Simulation summary

## wolframite-type MoMgO4, 2 GPa
r2SCAN meta-GGA results
remark: without LO-TO splitting
highest-frequency Γ mode without LO–TO splitting: 911 1/cm

## L12 Ru3Nb, uniaxial [001] strain of -1%
DFT-LDA results
remark: without LO-TO splitting
highest-frequency Γ mode without LO–TO splitting: 216 1/cm

## rhombohedral Sn5S2Se2Te in R3m, rhombohedral, (10-10)-plane biaxial strain: -1.2%
r2SCAN meta-GGA results
remark: doubtful: differences from other cells or methods may come from unequal k-meshes, smearings or other settings; without LO-TO splitting
highest-frequency Γ mode without LO–TO splitting: 210 1/cm

## rhombohedral In5N2PAs2 in R3m, rhombohedral
DFT (PBEsol) results
remark: without LO-TO splitting
highest-frequency Γ mode without LO–TO splitting: 506 1/cm

## RuPt4 in I4/m
MACE-MPA-0 (machine-learned potential) results
remark: without LO-TO splitting
highest-frequency Γ mode without LO–TO splitting: 163 1/cm

## tetragonal InZnSr4 in P4/mmm, tetragonal, uniaxial [001] strain of +2.4%
HSE06 hybrid DFT results
remark: without LO-TO splitting
highest-frequency Γ mode without LO–TO splitting: 109 1/cm

## Hg4Zn2S3Se3 in P3m1
Stillinger-Weber (force field) results
remark: without LO-TO splitting
highest-frequency Γ mode without LO–TO splitting: 415 1/cm

## cubic InNiRhMg in F-43m, cubic
HSE06 hybrid DFT results
remark: without LO-TO splitting
highest-frequency Γ mode without LO–TO splitting: 282 1/cm

## orthorhombic Pd2La2O3N in Fmmm, orthorhombic
DFT (PBEsol) results
remark: without LO-TO splitting
highest-frequency Γ mode without LO–TO splitting: 679 1/cm

## tetragonal HgPdYGe2 in I-4m2, tetragonal
HSE06 hybrid DFT results
remark: without LO-TO splitting
highest-frequency Γ mode without LO–TO splitting: 289 1/cm

## 1T-HfSe2, uniaxial [1-100] strain of -0.8%
rev-vdW-DF2 results
remark: without LO-TO splitting
highest-frequency Γ mode without LO–TO splitting: 225 1/cm

## tetragonal In4SbPBi2 in I-4, tetragonal
r2SCAN meta-GGA results
remark: without LO-TO splitting
highest-frequency Γ mode without LO–TO splitting: 289 1/cm